Simulation summary

Within DFT (PBEsol), the (10$\bar{1}$0) face of V$_{2}$Fe$_{3}$Si (P6$_{3}$/mmc) (12.0 Å thick film) (remark: doubtful) is found to have an electronic DOS in a window of about ±0.2 eV centered on the Fermi energy of 1.274 states/eV per atom, an electron spin polarization in an energy window around E$_{F}$ of -6.56 % and a maximum spin magnetic moment on a single atom of 2.596 μ_B.

Within DFT (PBEsol), the (10$\bar{1}$0) face of Hf$_{2}$VC$_{3}$ (P$\bar{3}$m1) (5.5 Å thick film) is found to have an electronic DOS in a window of about ±0.2 eV centered on the Fermi energy of 0.304 states/eV per atom.

Within r2SCAN+D3(BJ), the (0 0 1) face of MoRu$_{6}$Al$_{5}$ (Immm) (12.7 Å thick film) is found to have an electronic DOS in a window of about ±0.2 eV centered on the Fermi energy of 0.583 states/eV per atom.

The (1 1 0) face of Ti$_{2}$NbPd (P4/mmm) (6.7 Å thick film) was studied in r2SCAN+SOC, where its electronic DOS in a window of about ±0.2 eV centered on the Fermi energy equals 1.483 states/eV per atom.

The (1 0 0) face of ZrCo$_{2}$P$_{2}$ (I4/mmm) (5.5 Å thick film) was studied in DFT (PBEsol), where its electronic DOS in a window of about ±0.2 eV centered on the Fermi energy equals 0.785 states/eV per atom and its maximum spin magnetic moment on a single atom equals 0.000 μ_B.

The (1 1 0) face of La$_{3}$GaO (P4/mmm) (5.3 Å thick film) was studied in DFT (PBEsol), where its electronic DOS in a window of about ±0.2 eV centered on the Fermi energy equals 0.890 states/eV per atom.

The (1 0 0) face of SrPtAuAl$_{5}$ (Imm2) (4.1 Å thick film) was studied in vdW-DF2 (remark: doubtful), where its electronic DOS in a window of about ±0.2 eV centered on the Fermi energy equals 0.658 states/eV per atom.

Within r2SCAN meta-GGA, the (11$\bar{2}$0) face of CoAgCu$_{2}$ (R3m) (6.5 Å thick film) is found to have an electronic DOS in a window of about ±0.2 eV centered on the Fermi energy of 0.404 states/eV per atom, an electron spin polarization in an energy window around E$_{F}$ of -28.81 % and a maximum spin magnetic moment on a single atom of 2.077 μ_B.

Zr$_{3}$PdAu$_{2}$Zn$_{3}$ (P$\bar{6}$2m) was studied in optB88-vdW, where its electronic DOS in a window of about ±0.2 eV centered on the Fermi energy equals 0.590 states/eV per atom.

BaPdCuGa$_{2}$ (P4/nmm) was studied in r2SCAN+SOC, where its electronic DOS in a window of about ±0.2 eV centered on the Fermi energy equals 0.449 states/eV per atom.

Within DFT (PBEsol), the (0 0 1) face of TiAl$_{8}$ (I4/mmm) (3.9 Å thick film) (remark: doubtful) is found to have an electronic DOS in a window of about ±0.2 eV centered on the Fermi energy of 0.613 states/eV per atom.

The (1 0 0) face of Ti$_{2}$TaNi$_{2}$Al$_{5}$ (P4/mbm) (17.2 Å thick film) was studied in DFT (PBEsol), where its electronic DOS in a window of about ±0.2 eV centered on the Fermi energy equals 0.618 states/eV per atom.